First-principles data

r²SCAN-L gives ordered CuHg2AlTe1.5Se2.5 (Pm) (remark: doubtful: it includes the strain energy of another functional's geometry) a formation energy referenced to the Pmn21 phases of CuHg2AlTe4 and CuHg2AlSe4 of 19.62 meV atom⁻¹.
r2SCAN predicts that ordered CuHg2AlTe0.5Se3.5 (Pm) has a formation energy referenced to the Pmn21 phases of CuHg2AlTe4 and CuHg2AlSe4 of 8.548 meV atom⁻¹.